{"formula": "amorphous InGaZnO4 (cooled at 3 K/ps)", "case": "Zn atom (bonded to 4 O at 1.88 to 2.36 Å), defect-free, quenched sample 3", "xc": "LAK on r2SCAN geometries", "remark": "such values missed their lab check; a learned potential made the glass", "⁶⁷Zn NQCC (C_Q) [MHz]": 40.0}